Hf2RhCu3Al2 in P3m1
functional: optPBE-vdW
near-Fermi-level density of states (DOS, window half-width ≈ 0.2 eV): 0.515 states/eV per atom

Ta2MnNi in P4/mmm
functional: SOGGA
near-Fermi-level density of states (DOS, window half-width ≈ 0.2 eV): 0.921 states/eV per atom
average Fermi velocity: 3.247 10⁵ m/s